Calculated properties

Calculations on As substituting for Si (site 2 of 3) in La2TiIr3Si4 in C222 (1 out of 12) with HSE yield a substitution energy E_sub of 0.30 eV.
Calculations on Zn substituting for Ga (site 1 of 3) in Ga3Al3AsSb5 in Pm (1 out of 6) with MACE-MPA-0 (machine-learned potential) yield a substitution energy E_sub of 0.21 eV.
With MACE-MPA-0 (machine-learned potential), we obtain for P substituting for N in barium nitride hydride in R3m (1 out of 7) a substitution energy E_sub of -0.60 eV.
Calculations on P substituting for N in Ti7GaN2 in Fm-3m (1 in 8) with MS0 (remark: doubtful: it includes the strain energy of another functional's geometry) yield a substitution energy E_sub of 3.78 eV.
Calculations on Dy substituting for Y in yttrium hexaboride in Pm-3m (1 out of 8) with PET-OMat-S (machine-learned potential) yield a substitution energy E_sub of 0.05 eV.
Calculations on a Sb substitutional (site 2 of 4) in tellurium in P2_12_12_1 (1 out of 32) with PET-OMAD-S (machine-learned potential) yield a substitution energy E_sub of 0.20 eV.
Calculations on Zn substituting for Ag in Ag2HgSe2 in P-1 (1 out of 14) with r²SCAN yield a substitution energy E_sub of 0.43 eV.
With WC, we obtain for Ge substituting for Al in Co2AlSi2 in P-3m1 (1 in 9) (remark: doubtful: it includes the strain energy of another functional's geometry) a substitution energy E_sub of 0.88 eV.
With r²SCAN+rVV10+SOC, we obtain for Zr substituting for Ta in tantalum phosphide in I4_1md (1 out of 18) a substitution energy E_sub of -0.46 eV.
With GGA-PBEsol, we obtain for Li substituting for Pd in RhPdAgIn in F-43m (1 in 8) a substitution energy E_sub of -0.07 eV.
Calculations on Pt substituting for Ni in Sc4Ni2ZnGa in R-3m (1 out of 8) with HSE yield a substitution energy E_sub of -2.12 eV.
Calculations on Ir substituting for Rh in RhCo4Al5 in P4/mmm (1 out of 4) with GGA-PBEsol yield a substitution energy E_sub of 0.29 eV.